Relaxed structures from a DFT study of the etch step NF3(g) → F (on 1 Ga) + NF2 (on 1 Sb) (NF3 breaking its N-F bond) on bare GaSb(110)

They can include metastable forms, forms that only their symmetry keeps from distorting, and reference structures, such as a clean host or a free molecule. Many lattices were held, and may come from another functional. Learned potentials proposed many of the starting structures, and made any amorphous part.

A slab (3 F, 30 Ga, 1 N and 30 Sb atoms), relaxed in r2SCAN+rVV10 with the first 24 atoms held:
64
Lattice="12.9496 0 0 0 12.209 0 0 0 25" pbc="T T F"
Sb 2.157 4.775 6.002
Sb 6.475 4.777 6
Sb 10.793 4.775 6.002
Sb 2.159 10.876 6
Sb 6.475 10.875 6.001
Sb 10.791 10.876 6
Ga 0 3.484 6.759
Ga 4.317 3.487 6.758
Ga 8.633 3.487 6.758
Ga 0 9.585 6.756
Ga 4.316 9.586 6.758
Ga 8.633 9.586 6.758
Sb 0 1.48 8.437
Sb 4.318 1.482 8.436
Sb 8.632 1.482 8.436
Ga 2.156 6.043 8.356
Ga 6.475 6.041 8.355
Ga 10.794 6.043 8.356
Sb 0 7.59 8.443
Sb 4.316 7.584 8.438
Sb 8.634 7.584 8.438
Ga 2.16 12.147 8.351
Ga 6.475 12.145 8.352
Ga 10.789 12.147 8.351
Ga 0.001 3.031 10.589
Ga 4.312 3.028 10.591
Ga 8.631 3.032 10.587
Sb 2.156 4.577 10.593
Sb 6.472 4.572 10.585
Sb 10.79 4.573 10.588
Ga 4.315 9.147 10.583
Ga 8.635 9.149 10.582
Ga 0.001 9.151 10.587
Sb 2.16 10.693 10.595
Sb 6.475 10.689 10.594
Sb 10.792 10.693 10.592
Sb 8.63 1.484 12.75
Sb 4.314 7.582 12.73
Sb 8.632 7.591 12.732
Sb 12.944 7.578 12.726
Sb 0.001 1.482 12.75
Sb 4.317 1.483 12.753
Ga 2.156 6.038 12.832
Ga 6.478 6.044 12.811
Ga 10.786 6.039 12.816
Ga 2.158 12.143 12.845
Ga 6.473 12.144 12.84
Ga 10.789 12.146 12.837
Ga 0.009 3.49 14.428
Ga 4.334 3.496 14.431
Ga 8.64 3.498 14.424
Ga 4.307 9.569 14.43
Ga 8.621 9.581 14.431
Ga 12.918 9.565 14.419
Sb 2.167 4.78 15.194
Sb 6.488 4.805 15.174
Sb 10.8 4.789 15.184
Sb 2.131 10.84 15.184
Sb 6.461 10.87 15.196
Sb 10.778 10.876 15.195
F 4.85 2.12 16.913
N 4.095 0.983 17.277
F 2.945 1.569 17.756
F 4.722 0.6 18.436

A slab (3 F, 30 Ga, 1 N and 30 Sb atoms), relaxed in r2SCAN+rVV10 with the first 24 atoms held:
64
Lattice="12.9496 0 0 0 12.209 0 0 0 25" pbc="T T F"
Sb 2.157 4.775 6.002
Sb 6.475 4.777 6
Sb 10.793 4.775 6.002
Sb 2.159 10.876 6
Sb 6.475 10.875 6.001
Sb 10.791 10.876 6
Ga 0 3.484 6.759
Ga 4.317 3.487 6.758
Ga 8.633 3.487 6.758
Ga 0 9.585 6.756
Ga 4.316 9.586 6.758
Ga 8.633 9.586 6.758
Sb 0 1.48 8.437
Sb 4.318 1.482 8.436
Sb 8.632 1.482 8.436
Ga 2.156 6.043 8.356
Ga 6.475 6.041 8.355
Ga 10.794 6.043 8.356
Sb 0 7.59 8.443
Sb 4.316 7.584 8.438
Sb 8.634 7.584 8.438
Ga 2.16 12.147 8.351
Ga 6.475 12.145 8.352
Ga 10.789 12.147 8.351
Sb 2.16 10.649 10.53
Ga 4.314 3.021 10.603
Ga 8.628 3.019 10.601
Ga 12.944 3.037 10.599
Sb 2.16 4.585 10.606
Sb 6.474 4.568 10.583
Sb 10.78 4.576 10.593
Ga 4.338 9.138 10.583
Ga 8.638 9.139 10.59
Ga 12.931 9.142 10.587
Sb 6.484 10.689 10.601
Sb 10.786 10.694 10.601
Ga 2.189 0.041 12.621
Sb 0.008 7.533 12.71
Sb 4.33 7.526 12.708
Sb 8.614 7.588 12.74
Sb 8.618 1.494 12.786
Sb 12.94 1.502 12.772
Sb 4.326 1.565 12.79
Ga 10.765 6.023 12.843
Ga 6.428 12.179 12.82
Ga 10.784 12.158 12.838
Ga 2.169 5.955 12.929
Ga 6.503 5.969 12.854
Ga 4.603 9.463 14.427
Ga 12.655 9.465 14.426
Ga 8.593 9.586 14.43
Ga 0.054 3.492 14.504
Ga 8.623 3.517 14.484
Sb 2.147 10.521 14.673
Ga 4.366 3.195 14.906
Sb 6.475 4.803 15.212
Sb 10.814 4.781 15.202
Sb 2.21 4.744 15.275
Sb 10.703 10.934 15.253
Sb 6.513 10.978 15.256
N 2.1 0.014 16.081
F 0.694 0.308 16.141
F 4.527 1.98 16.227
F 2.335 11.696 17.356

A slab (3 F, 30 Ga, 1 N and 30 Sb atoms), relaxed in r2SCAN+rVV10 with the first 24 atoms held:
64
Lattice="12.9496 0 0 0 12.209 0 0 0 25" pbc="T T F"
Sb 2.157 4.775 6.002
Sb 6.475 4.777 6
Sb 10.793 4.775 6.002
Sb 2.159 10.876 6
Sb 6.475 10.875 6.001
Sb 10.791 10.876 6
Ga 0 3.484 6.759
Ga 4.317 3.487 6.758
Ga 8.633 3.487 6.758
Ga 0 9.585 6.756
Ga 4.316 9.586 6.758
Ga 8.633 9.586 6.758
Sb 0 1.48 8.437
Sb 4.318 1.482 8.436
Sb 8.632 1.482 8.436
Ga 2.156 6.043 8.356
Ga 6.475 6.041 8.355
Ga 10.794 6.043 8.356
Sb 0 7.59 8.443
Sb 4.316 7.584 8.438
Sb 8.634 7.584 8.438
Ga 2.16 12.147 8.351
Ga 6.475 12.145 8.352
Ga 10.789 12.147 8.351
Ga 4.317 3.029 10.589
Ga 8.633 3.013 10.605
Ga 12.947 3.021 10.594
Sb 2.155 4.568 10.586
Sb 6.478 4.568 10.587
Sb 10.789 4.564 10.585
Ga 8.633 9.146 10.584
Ga 0.002 9.153 10.588
Ga 4.316 9.153 10.581
Sb 2.159 10.696 10.591
Sb 6.477 10.694 10.597
Sb 10.788 10.694 10.595
Sb 0.002 7.581 12.722
Sb 4.313 7.582 12.719
Sb 8.633 7.573 12.723
Sb 4.318 1.481 12.752
Sb 8.631 1.491 12.782
Sb 12.944 1.477 12.756
Ga 2.157 6.038 12.812
Ga 6.469 6.039 12.811
Ga 10.797 6.038 12.806
Ga 2.157 12.145 12.839
Ga 6.478 12.145 12.849
Ga 10.783 12.144 12.847
Ga 4.313 3.494 14.422
Ga 12.945 3.494 14.424
Ga 0 9.564 14.421
Ga 4.308 9.563 14.419
Ga 8.629 9.558 14.421
Ga 8.63 3.504 14.479
Sb 2.155 4.789 15.178
Sb 6.453 4.816 15.179
Sb 10.806 4.818 15.177
Sb 6.468 10.843 15.189
Sb 10.79 10.843 15.188
Sb 2.155 10.861 15.188
N 8.629 2.283 16.894
F 7.547 1.5 17.227
F 9.693 1.471 17.215
F 8.647 3.211 17.911

A slab (3 F, 30 Ga, 1 N and 30 Sb atoms), relaxed in r2SCAN+rVV10 with the first 24 atoms held:
64
Lattice="12.9496 0 0 0 12.209 0 0 0 25" pbc="T T F"
Sb 2.157 4.775 6.002
Sb 6.475 4.777 6
Sb 10.793 4.775 6.002
Sb 2.159 10.876 6
Sb 6.475 10.875 6
Sb 10.791 10.876 6
Ga 0 3.484 6.759
Ga 4.317 3.487 6.758
Ga 8.633 3.487 6.758
Ga 0 9.585 6.756
Ga 4.316 9.586 6.758
Ga 8.633 9.586 6.758
Sb 0 1.48 8.437
Sb 4.318 1.482 8.436
Sb 8.632 1.482 8.436
Ga 2.156 6.043 8.356
Ga 6.475 6.041 8.355
Ga 10.794 6.043 8.356
Sb 0 7.59 8.443
Sb 4.316 7.584 8.438
Sb 8.634 7.584 8.438
Ga 2.16 12.147 8.351
Ga 6.475 12.145 8.352
Ga 10.789 12.147 8.351
Ga 0 3.036 10.587
Ga 4.315 3.038 10.585
Ga 8.633 3.038 10.587
Sb 2.157 4.582 10.593
Sb 6.474 4.582 10.593
Sb 10.792 4.58 10.591
Ga 0.002 9.143 10.593
Ga 4.316 9.143 10.586
Ga 8.632 9.142 10.587
Sb 2.159 10.687 10.589
Sb 6.475 10.686 10.59
Sb 10.791 10.685 10.589
Sb 4.316 1.484 12.739
Sb 8.633 1.486 12.741
Sb 12.948 1.483 12.741
Sb -0.001 7.586 12.745
Sb 4.315 7.592 12.745
Sb 8.632 7.588 12.743
Ga 2.16 6.041 12.834
Ga 6.473 6.043 12.833
Ga 10.79 6.04 12.829
Ga 2.157 12.147 12.824
Ga 6.476 12.148 12.826
Ga 10.79 12.146 12.825
Ga 4.315 3.482 14.429
Ga 8.631 3.488 14.428
Ga 12.947 3.483 14.43
Ga 4.31 9.6 14.429
Ga 8.63 9.594 14.425
Ga 12.938 9.594 14.425
Sb 2.157 4.775 15.193
Sb 6.472 4.778 15.193
Sb 10.79 4.78 15.191
Sb 2.147 10.888 15.183
Sb 6.474 10.889 15.185
Sb 10.785 10.889 15.189
N 4.313 11.152 18.243
F 4.16 0.316 18.317
F 3.245 10.711 19.007
F 5.376 10.943 19.105

A slab (3 F, 30 Ga, 1 N and 30 Sb atoms), relaxed in r2SCAN+rVV10 with the first 24 atoms held:
64
Lattice="12.9496 0 0 0 12.209 0 0 0 25" pbc="T T F"
Sb 2.157 4.775 6.002
Sb 6.475 4.777 6
Sb 10.793 4.775 6.002
Sb 2.159 10.876 6
Sb 6.475 10.875 6
Sb 10.791 10.876 6
Ga 0 3.484 6.759
Ga 4.317 3.487 6.758
Ga 8.633 3.487 6.758
Ga 0 9.585 6.756
Ga 4.316 9.586 6.758
Ga 8.633 9.586 6.758
Sb 0 1.48 8.437
Sb 4.318 1.482 8.436
Sb 8.632 1.482 8.436
Ga 2.156 6.043 8.356
Ga 6.475 6.041 8.355
Ga 10.794 6.043 8.356
Sb 0 7.59 8.443
Sb 4.316 7.584 8.438
Sb 8.634 7.584 8.438
Ga 2.16 12.147 8.351
Ga 6.475 12.145 8.352
Ga 10.789 12.147 8.351
Ga 0.001 3.036 10.586
Ga 4.316 3.037 10.584
Ga 8.634 3.038 10.586
Sb 2.158 4.582 10.594
Sb 6.475 4.581 10.591
Sb 10.792 4.58 10.591
Ga 0.001 9.147 10.591
Ga 4.315 9.144 10.586
Ga 8.633 9.145 10.585
Sb 2.158 10.689 10.591
Sb 6.475 10.687 10.592
Sb 10.791 10.689 10.59
Sb 0 1.485 12.743
Sb 4.316 1.481 12.732
Sb 8.633 1.486 12.742
Sb 0 7.59 12.744
Sb 4.317 7.59 12.741
Sb 8.634 7.591 12.74
Ga 2.157 6.043 12.834
Ga 6.476 6.046 12.826
Ga 10.791 6.043 12.828
Ga 2.157 12.146 12.832
Ga 6.475 12.147 12.832
Ga 10.791 12.147 12.829
Ga -0.001 3.489 14.427
Ga 4.316 3.475 14.423
Ga 8.634 3.493 14.424
Ga -0.001 9.595 14.428
Ga 4.316 9.594 14.427
Ga 8.634 9.594 14.426
Sb 2.16 4.778 15.191
Sb 6.473 4.783 15.182
Sb 10.791 4.784 15.191
Sb 2.158 10.885 15.194
Sb 6.476 10.884 15.192
Sb 10.791 10.887 15.191
F 4.284 1.562 16.628
N 4.467 2.466 17.689
F 5.531 1.898 18.348
F 3.412 2.137 18.508
